r2SCAN meta-GGA predicts that Sr2Pt3CuSi4 (P-4m2, no. 115) has an unscreened Drude ħω_p of 4.74 eV, a lowest bare plasma energy over all polarisations of 3.08 eV, a lowest plasmon energy ħω_pl of 16.17 eV, a quasi-static Q_LSPR (−ε1/ε2) at 633 nm of 0.79, a solar energy absorption of an opaque layer of 35 % and a light transmittance τv of a 10 nm layer of 39 %.
r2SCAN meta-GGA predicts that Pt8InGa2 (C2/m) has a mean atoms-in-molecules (AIM) charge on Pt of -0.38 e, a mean atoms-in-molecules (AIM) charge on In of 1.07 e and a mean atoms-in-molecules (AIM) charge on Ga of 0.97 e.
r2SCAN meta-GGA predicts that Sc2MgHfRh4 (R-3m) has a DOS at EF of 0.23 per eV per atom.
r2SCAN meta-GGA predicts that CsRb3Cr2O8 (P-3m1, no. 164) has a formation enthalpy of -2.1 eV per atom.
HSE06 hybrid DFT gives Na3Li3ZnF8 (R-3m, no. 166) a theoretical minimum direct band gap of 7.91 eV and a theoretical band gap in the presence of spin-orbit coupling of 7.90 eV.
r2SCAN meta-GGA predicts that Ag3MoI2Cl6 (C2/m) has a mean Mo spin moment together with the spin it induces in its surroundings of 1 Bohr magnetons.
r²SCAN+rVV10 gives Ag2SbBr6 (Pnnm, no. 58) an average Bader volume per Ag atom of 18.9 Å³, an average Bader volume per Sb atom of 19.0 Å³ and an average Bader volume per Br atom of 33.5 Å³.
r²SCAN+rVV10 predicts that Ba2SiTe2S2 (P2_1/m, no. 11) has a splitting of the top two valence bands of 0.39 eV.
r²SCAN+rVV10 gives Cm2Cu2I (P-6m2) a main component Vzz of the EFG tensor at I of 9.22 ×10²¹ V/m², an I-site field-gradient asymmetry parameter of 0.02, an I NQCC (absolute value) of 153 MHz and a maximum iodine nuclear quadrupole resonance (NQR) frequency of 46.0 MHz.
r2SCAN meta-GGA predicts that V2NiSi (P4/mmm, no. 123) has an interband ε2 at 0.5 eV of 54, an interband ε2 at 0.75 eV of 41, an interband ε2 at 1 eV of 37, an interband ε2 at 1.25 eV of 32, an interband ε2 at 1.5 eV of 34 and an interband ε2 at 2 eV of 22.
r²SCAN+rVV10 predicts that RbTl4I5 (Immm, no. 71) has a main component Vzz of the EFG tensor at Rb of -1.19 ×10²¹ V/m², a Rb-site field-gradient asymmetry parameter of 0.89, a Rb NQCC (absolute value) of 3.83 MHz and a maximum rubidium nuclear quadrupole resonance (NQR) frequency of 2.15 MHz.
HSE06 hybrid DFT gives monoclinic copper difluoride (P2_1/c, no. 14) a theoretical minimum direct band gap of 4.88 eV.
r2SCAN meta-GGA predicts that Ni2PtCu (I-4m2) has a density of states at the Fermi energy including spin-orbit interaction of 0.77 per eV per atom and a cohesive energy Ec including the spin-orbit interaction of 4.62 eV per atom.
r2SCAN meta-GGA gives TiBe3 (R-3m, no. 166) a dNN(Be–Be) of 2.15 Å and a minimum Ti–Be interatomic distance of 2.59 Å.
r2SCAN meta-GGA predicts that LaRh (Pnma, no. 62) has an interband ε2 at 3 eV of 18 and an interband ε2 at 5 eV of 8.1.
r2SCAN meta-GGA predicts that TiNbIr2 (P4/mmm, no. 123) has a minimum Ti–Ir interatomic distance of 2.62 Å and a minimum Nb–Ir interatomic distance of 2.87 Å.
r2SCAN meta-GGA predicts that Pd2TaIn (P4/mmm, no. 123) has a volume-specific absorption cross-section σ_abs/V of a small sphere in H₂O (400–700 nm) of 18 μm²/μm³ and a volume-specific absorption cross-section σ_abs/V of a small sphere in H₂O (700–1350 nm) of 6.3 μm²/μm³.
r²SCAN+rVV10 predicts that AgGeTe2 (Pmn21) has an interband ε2 at 0.5 eV of 32, an interband ε2 at 0.75 eV of 18, an interband ε2 at 1 eV of 12, an interband ε2 at 1.25 eV of 5.9, an interband ε2 at 1.5 eV of 3.9 and an interband ε2 at 2 eV of 7.5.
r2SCAN meta-GGA predicts that Y4NiTe (Pnma, no. 62) has a volume of 26 Å³ per atom.
r²SCAN+U gives Ag7MnF12 (P-1, no. 2) a magnetic moment at the Mn site of 2.59 Bohr magnetons.
r2SCAN meta-GGA predicts that Zr6FeTe2 (P-62m, no. 189) has a DOS at EF of 0.59 per eV per atom.
r2SCAN meta-GGA predicts that Sc6ZnAl5 (Cmmm) has a shear modulus of elasticity of 46.7 GPa, a Young's modulus of elasticity of 118 GPa, a Poisson ratio of 0.26, a mass density of 3.41 g/cm3, a K of 82.4 GPa and an AU of 5.9.
r2SCAN meta-GGA gives ordered YSn0.5Si0.5 (Amm2, no. 38) an electron occupation of the 4d subshell per yttrium atom of 2.2, a normalized first moment of the occupied Y 4d projected density of states about EF of -2.01 eV, an electron occupation of the 5s subshell per tin atom of 1.3, a normalized first moment of the occupied Sn 5s projected density of states about EF of -7.97 eV, an electron occupation of the 5p subshell per tin atom of 2.9 and a normalized first moment of the occupied Sn 5p projected density of states about EF of -2.81 eV.
r2SCAN meta-GGA gives Sc2Co2Ga (Immm, no. 71) a bulk elastic modulus of 115 GPa.